[B3LYP-D4/C-PCM] second transition state of Zn-Te bond breaking during aqueous etching of ZnTe with HBr (modeled by the Zn(OH)(H2O)2-TeH cluster), 3 further explicit waters, etchant at 1 mol/L, its parts already together, a path on which the metal first binds the new group; at this point: Zn-Te breaks: Zn-Te bond distance (bond to the leaving group) = 3.310 Å, magnitude of the imaginary wavenumber = 46 cm⁻¹